Simulation summary

Crystal & System & Method & Remark & lg of the substrate-to-substrate uptake rate ratio, Ru(0001) divided by HfO$_2$, T = 150 °C \\
\hline
bare Ru(0001) vs. a-HfO$_2$ (6.7 OH/nm²) & initial uptake of tetrakis(dimethylamido)hafnium after the inhibitor butylamine (100 Pa; a full layer wherever it stays), precursor at 10 Pa & transition-state theory on rev-vdW-DF2//r2SCAN+rVV10 (no better than guessing on published processes) & this method missed its lab check on sticking probabilities; first steps on ideal surfaces, not a film's selectivity; one patch of a glass that a learned potential made; this approach missed its lab check on selectivity; uptake on Ru(0001) may be too high & -13.0 \\